Compound & Case & Functional & Remark & Result \\
\hline
boron nitride & B recoil, h-BN structure, bonded to 3 N, 192-atom cell, 0 K, r2SCAN+rVV10 lattice parameters, PKA direction [1 -0.49 -0.51 -0.02] in four-index notation, 31° off-bond, 0.1 Å impact parameter on the B atom 2.5 Å ahead, individual trajectory, recoil energy 67.5 eV & r²SCAN & not checked against measurements & max. PE over trajectory frames (perfect lattice taken as zero) 49.46 eV \\
InGaAs2 & recoiling In atom, CuAu-ordered zinc blende structure, bonded to 4 As, 144-atom cell at 0 K, kicked about 3° off [100], 56° from pointing at a bonded neighbour, on a line that passes 1.9 Å from the As atom 4.5 Å ahead, one trajectory after a recoil of 18.8 eV & r2SCAN molecular dynamics & - & potential energy relative to the perfect crystal at 835.47 fs 9.30 eV \\